Calculations on monoclinic BiAlTe$_3$ in P2$_1$/m with r2SCAN yield a m$_e$* of 0.24 m0. Calculations on Cd3ZnSe2Te2 in P3m1 with r2SCAN (remark: without LO-TO splitting) yield a top zone-centre optical mode of 192 cm^-1. Calculations on Sb4GaNAs4 in I-4 (on the lattice of In4GaNAs4) with r2SCAN yield a lowest ω$_{opt}$(Γ) (< 0 if imaginary) of 21.54 cm^-1. Calculations on tetragonal HfTiIr$_2$Zn$_2$Ga$_2$ in P$\bar{4}$m2 with HSE06 yield a computed bandgap energy of 0.25 eV.